Simulation summary

Within SCAN+rVV10, the (11-20) surface of NaLiO2 (P63/mmc) (8.2 Å film) is found to have an ionisation energy of 3.86 eV.
Within DFT (r2SCAN), the (110) surface of HfTi2AlN (Cmcm) (6.0 Å film) is found to have an average nearest-neighbor distance of 2.175 angstrom, a distance between the top and bottom atomic planes of the slab of 4.678 angstrom and a minimum distance between any two atoms of 1.922 angstrom.